Computed values

| formula | space group | system | theory | remark | calculated bandgap [eV] |
|---|---|---|---|---|---|
| RhNiPt2Al4 | Imm2, no. 44 | cell parameters taken from RhNiCu2Al4 | DFT-r2SCAN | - | 0.00 |
| Ag5SbO4S | P4/nmm | - | TM | - | 0.00 |
| ScTiNO2 | Imma, no. 74 | - | PBEsol0 | - | 1.53 |
| Cu3FePdNi3 | P4mm, no. 99 | - | DFT-HSE06 | doubtful: the cell isn't fully relaxed | 0.00 |